compound	symmetry	system	functional	result
TaAsO5	Pnma, no. 62	sheared by +2.4% between the [100] and [001] axes	DFT (PBE)	E(ε) − E(0) 1.064 meV atom⁻¹; stress in shear 0.920 GPa
Fe3CoPtNi	P3m1, no. 156	biaxially strained by -2.25% in the (0001) plane, cell otherwise fixed	PET-OMat-S (machine-learned potential)	E(ε) − E(0) 16.97 meV atom⁻¹; half-trace of the in-plane stress tensor (compression negative) -10.32 GPa
MgFeO3	R-3	-1% biaxial strain in the (0001) plane	SevenNet-l3i5 (machine-learned potential)	E(ε) − E(0) 1.490 meV atom⁻¹; half-trace of the in-plane stress tensor (compression negative) -2.269 GPa
Fe7Co	P2/m, no. 10	-3% [010] uniaxial strain, lateral dimensions fixed	MACE-MPA-0 (machine-learned potential)	E(ε) − E(0) 12.45 meV atom⁻¹; uniaxial normal stress (compression negative) -11.34 GPa